Computed values

GaIn₂As₂Sb (Imm2), (010) slab, 13.1 Å film; GGA-PBE; mean distance to the nearest neighbour: 2.591 Å; distance between the film's outermost nuclei: 11.24 Å; shortest distance between two atoms: 2.498 Å